DFT results

Compound	System	Functional	Remark	d_7,8 (cation layers numbered from the P+ surface) [Å]	d_8,9 (cation layers numbered from the P+ surface) [Å]	d_9,10 (cation layers numbered from the P+ surface) [Å]	d_10,11 (cation layers numbered from the P+ surface) [Å]	d_11,12 (cation layers numbered from the P+ surface) [Å]	d_12,13 (cation layers numbered from the P+ surface) [Å]
freestanding (011)-oriented Hf$_{0.5}$Zr$_{0.5}$O$_2$ thin film 16 cation layers thick, cut from the ferroelectric orthorhombic Pca2_1 phase	polar axis along c, alternating Hf and Zr planes, clean surfaces	r2SCAN+rVV10	not checked against measurements; it may have no barrier to the lower form; only metastable	1.807	1.784	1.807	1.790	1.791	1.836